Simulation summary

Task: estimate the DFT-LDA result for Sc3AlSi2 in Immm (+3.38% shear strain between [100] and [010]) (remark: without LO-TO splitting).
Answer: top optical phonon 394 cm⁻¹

In experiments on SnO2 (rutile, P42/mnm), the highest zone-centre phonon is 782 cm⁻¹ (single crystal, B2g).
Q: What does hybrid DFT (HSE06) give for SnO2 in Pnma, #62 (remark: without LO-TO splitting)?
A: The top optical phonon is 667 cm⁻¹.